First-principles data

1. graphite (carbon) in P63/mmc, #194, biaxial ε_∥ = -1.2%, (0001) plane: rev-vdW-DF2 strain normal to the (0001) plane -0.241 %
2. SiC (silicon carbide) in P3m1, #156, biaxial ε_∥ = +1.5%, (0001) plane: PBEsol strain normal to the (0001) plane -0.319 %